Computed values

- vapor-phase conversion of ScCl<sub>3</sub> and Si<sub>2</sub>H<sub>6</sub> into ScHCl<sub>2</sub> and SiH<sub>3</sub>SiH<sub>2</sub>Cl by exchange of ligands: CCSD(T)//ωB97X-D3(BJ) (remark: not checked against measurements) heat of reaction ΔH at 298 K 140.8 kJ mol⁻¹
- alpha-Al2O3 (R-3c), Ce on Al's site, charge +1, no free-carrier scattering, 1e20 defects/cm³, averaged over directions: r2SCAN + T-matrix and Boltzmann transport (remark: this method missed its lab check on dopants that give free carriers; may not be converged in the phonon mesh) κ<sub>L</sub> (300 K, defect mass perturbation only) 29.2 W/(m K)
- amorphous In-Ga-Zn oxide (In:Ga:Zn = 3:1:2), Zn atom (bonded to 4 O and 1 H; to 4 O without the defect; 1.82 Å from the defect) at interstitial H (charge -1; as H on metal; nearest metals In at 1.8 Å, Zn at 1.8 Å, In at 2.8 Å, Zn at 2.8 Å and Zn at 3.0 Å): r2SCAN meta-GGA (remark: not checked against measurements; a learned potential made the glass; usually not the lowest form at this charge; includes a lasting rearrangement of the glass; without the cell's charged background, about 0.2 eV higher per unit of positive charge; with the core hole its sign may differ) initial-state ΔBE(Zn 1s) vs. the Zn mean in the defect-free film 0.15 eV, Zn 1s binding energy shift without final-state effects, relative to the same atom in the absence of the defect 0.26 eV
- reactant complex of the gas-phase protolysis Rh(acac)3 + HCl → Rh(acac)2Cl + Hacac, singlet; Hacac: acetylacetone (enol), acac: acetylacetonate: ωB97X-D3(BJ) entropy difference ΔS vs. free reactants (298 K, 1 bar) -121.5 J/(mol K), sum of Hirshfeld atomic charges Σq over the fragment from reactant 1 0.08 e
- Si-Si bond cleavage in SiH<sub>2</sub>(SiH<sub>3</sub>)-SiH<sub>3</sub> (a cluster model of silicon) by HF in aqueous solution, 3 further explicit waters, etchant at 1 mol/L, direct path with no adduct: ωB97M-V/SMD//B3LYP-D4 (remark: this method missed its lab check) ΔG‡(25 °C, largest rise from reactants or any earlier minimum) 103.8 kJ mol⁻¹, log10 of the per-bond transition state theory rate in s⁻¹ at 25 °C in 1 M etchant -5.4, Eyring log(k<sub>2</sub>/M⁻¹ s⁻¹) per bond at 25 °C and infinite dilution -5.4
- magnesium oxide, Mg-site Cr, charge +1, 3 unpaired electrons, no free-carrier scattering, 1e20 defects/cm³: PBEsol (partly with r2SCAN force constants) + T-matrix and Boltzmann transport (remark: the same calculation in r2SCAN missed its lab check on dopants that give free carriers; the defect's scattering is probably a little low; leaves out scattering by the defect's spin or reorientation) mean phonon-defect scattering rate τ⁻¹ at a frequency of 2 THz 0.12 ns⁻¹, mean phonon-defect scattering rate τ⁻¹ at a frequency of 3 THz 0.59 ns⁻¹, mean phonon-defect scattering rate τ⁻¹ at a frequency of 4 THz 2.3 ns⁻¹, mean phonon-defect scattering rate τ⁻¹ at a frequency of 6 THz 27 ns⁻¹, mean phonon-defect scattering rate τ⁻¹ at a frequency of 8 THz 55 ns⁻¹, mean phonon-defect scattering rate τ⁻¹ at a frequency of 12 THz 78 ns⁻¹
- the aqueous cleavage of the Si-O bond of Si(OH)3-OSiF3 (a cluster model of SiO2) by H3PO4, 3 further explicit waters, etchant at 1 mol/L, associative path: LC-ωPBE-D3(BJ)/SMD//B3LYP-D4 (remark: this method missed its lab check; the change with temperature is unreliable) log10 of the per-bond transition state theory rate in s⁻¹ at 80 °C in 1 M etchant 0.8, log10 of the per-bond transition state theory rate in s⁻¹ at 160 °C in 1 M etchant 0.9
- Mo(110) (clean surface), surface Mo atom (bonded to 10 Mo, and to N of the adsorbate; 0.1 Å above the adsorbate-free surface's top heavy atom; one of 3 alike) beside the adsorbed product of the step NH2* → NH* + H* (earlier: NH2 is adsorbed alone), coverage 0.89 per nm²: r2SCAN ΔSCF on r2SCAN+rVV10 geometries (remark: the product may have lower forms) Mo 3d5/2 binding energy (referenced to the Fermi level, calibrated to one measured line) 227.91 eV, ΔE<sub>B</sub>(Mo 3d5/2) relative to the substrate line 0.02 eV, initial-state term of ΔE<sub>B</sub>(Mo 3d5/2) relative to the substrate line 0.14 eV, final-state relaxation term in BE(Mo 3d5/2) − BE(substrate Mo 3d5/2) -0.12 eV